Compound, Symmetry, Case, Method, Remark, Result
In4NP2As, P1, -, r2SCAN, -, a 4.042 angstrom; b-axis lattice constant 7.019 angstrom; c-axis lattice parameter 7.029 angstrom
Hg2Zn2STe3, Cm, "(010) surface, 4.3 Å film", r2SCAN, -, conduction band minimum below the vacuum level 3.43 eV
HfZrCTe, P-3m1, "tantalum incorporated on the hafnium sublattice, site fraction 1/8", r2SCAN+SOC, -, DOS near EF (about ±0.4 eV) 0.273 states/eV per atom
La4Cs4Se3STe4, R3m, -, PBEsol, -, formation enthalpy -1.63 eV/atom
TaNb8, I4/mmm, "(100)-oriented surface, 19.6 Å thick layer", LDA, -, E_vac − EF 3.36 eV
TiRu4Ge3, I4/mmm, -, MACE-MPA-0 (machine-learned potential), -, average volume per atom 13.9 A^3/atom
ScHfN, P3m1, "neutral antisite hafnium on the scandium sublattice, relative to the pure elements, supercell of 27 atoms", r2SCAN+SOC, -, formation energy E_f 0.09 eV
PbB2Se4, I422, "(100)-oriented surface, 14.8 Å thick layer", MACE-MPA-0 (machine-learned potential), -, surface energy 0.20 J/m^2
CsFeGaF6, P312, "(11-20)-oriented surface, 5.4 Å thick layer", r2SCAN+rVV10, -, magnetic moment 0.44 μB per atom
Ca2MgZn4Al3, P-4m2, "neutral antisite calcium on the aluminum sublattice (5-fold site), simulation box of 30 atoms", r2SCAN, -, DOS near EF (about ±0.4 eV) 0.418 states/eV per atom
InAt3, C2/m, "sheet, 2 layers", PET-MAD-S 1.6+D3(BJ) (machine-learned potential), -, cleavage energy Ecl 0.31 J/m^2
Ca4LuB3O10, Cm, "neutral boron vacancy (site 2 of 2), relative to the pure elements, supercell of 36 atoms", r2SCAN+D4, -, formation energy E_f 9.36 eV
CoPt2Ni, Cm, "copper incorporated on the nickel sublattice (site 3 of 3), site fraction 1/12", BEEF-vdW, -, DOS near EF (about ±0.4 eV) 1.236 states/eV per atom; spin polarization near EF -53.38 %; total spin magnetic moment of the cell 39.37 μB; largest single-site spin moment (m_max) 1.947 μB
Mg4Au3Ga, P4/mmm, "tin incorporated on the gallium sublattice, site fraction 1/4", HSE06, doubtful: it includes the strain energy of another functional's geometry, substitution energy 0.18 eV
B8 aluminum arsenide, -, "zinc incorporated on the aluminum sublattice, site fraction 1/18", HSE06, -, substitution energy 1.01 eV
Na2Li2PbSb2, -, "(10-11) film, about 8 Å thick (on the ordered crystal's own axes), with Cu for the outermost Li", HSEsol, -, conduction band minimum below the vacuum level 3.49 eV